DFT results

Crystal & Space group & Theory & Remark & Enthalpy of mixing ΔH_mix from the I-4m2 end members RbLiZnTe2 and RbLiZnS2 [meV/atom] \\
\hline
RbLiZnTeS & C2221 & optB86b-vdW & doubtful: it includes the strain energy of another functional's geometry & 28.00 \\